When C2 Ca1 La4 Sn2 Sr1 (space group I4/mmm, #139) is calculated with PET-OMAD-S (machine-learned potential), the compression modulus is 55 GPa.
We ran DFT-r2SCAN on HfTa3Pd2Sb6 (space group Fmm2) and found that its mean density of states in a window of roughly ±0.4 eV centred on EF is 0.554 states/eV per atom, its highest zone-center phonon frequency of the computed cell is 211.9 cm-1 and its ΔE_mix vs. P-4m2 Ta2PdSb3 and P-4m2 Hf2PdSb3 is 7.385 meV/atom.